Calculated properties

Within WC, a neutral Sb-site vacancy in OSbYZn (P4/nmm, tetragonal) (32-atom cell) is found to have a calculated HOMO-LUMO energy gap ΔEHL of 0.000 eV.